Computed values

Compound, Space group, System, Method, Result
SnPb₂Se₂Te, C2/m, "Ga_Sn center, site fraction 1/5", GGA-PBEsol, a 7.503 Å; lattice constant b 13.05 Å; lattice parameter c 4.335 Å; ⟨d⟩ from the doped site to its 6 NNs 2.974 Å; change in average atomic volume -0.651 %
Hg₂SeTe, P3m1, -, GGA-PBEsol, a 4.477 Å; lattice parameter c 7.333 Å
MgPb2, P-6m2, -, GGA-PBEsol, a 3.451 Å; lattice parameter c 15.91 Å; density 8.880 g/cm3; mean NN distance 3.252 Å; minimum atomic pair distance r_min 3.211 Å
cobalt nickel silicide (CoNi₃Si₈), Pmmm, "Fe_Ni center (site 2 of 2), site fraction 1/6", LDA, a 3.748 Å; lattice constant b 5.319 Å; lattice parameter c 7.534 Å; ⟨d⟩ from the doped site to its 8 NNs 2.282 Å; change in average atomic volume -0.601 %